With DFT-r2SCAN, we obtain for K7Na8MoC16 (Pm) a theoretical E_g of 1.18 eV.
Calculations on Al3BC3 (P-3c1) with DFT-HSE06 yield a theoretical E_g of 2.59 eV.
With DFT-r2SCAN, we obtain for Mn3Rh4Pd2In2Sn (Pmmn) a theoretical E_g of 0.00 eV.
With DFT-r2SCAN, we obtain for Nb4Zr4Yb2C9 (R-3m) a theoretical E_g of 0.00 eV.
Calculations on Tl2WO6 (Pbcn) with DFT-HSE06 yield a theoretical E_g of 2.82 eV.
Calculations on AlIn7Sb8 (F-43m) with DFT-HSE06 yield a theoretical E_g of 0.59 eV.
With DFT-r2SCAN, we obtain for AlNaSiO4 (I-4) a theoretical E_g of 5.70 eV.
With r²SCAN+rVV10, we obtain for NbTaO5 (Pmc21) a theoretical E_g of 2.23 eV.
With DFT-HSE06, we obtain for Mg7Rb2Te8 (P-4m2) a theoretical E_g of 2.58 eV.
Calculations on GdSnI8O23F (P1) with DFT-HSE06 yield a theoretical E_g of 4.03 eV.
Calculations on SrSiF (R-3m) with DFT-HSE06 yield a theoretical E_g of 0.82 eV.
Calculations on CsNaSiAs2 (C2/m) with DFT-HSE06 yield a theoretical E_g of 1.59 eV.
With DFT-HSE06, we obtain for c-In2O3 a theoretical E_g of 2.65 eV. Experiment gives In2O3 (Ia-3) a band gap of 2.9 eV (bixbyite, direct).
Calculations on Zn4GeTe5 (I-4) with DD-RSH-CAM with spin-orbit coupling yield a theoretical E_g of 1.71 eV.
Calculations on Sn2CdMgP4 (I-4) with HSEsol yield a theoretical E_g of 1.72 eV.
With DFT-HSE06, we obtain for MoTi3Te3O2F16 (P1) a theoretical E_g of 2.78 eV.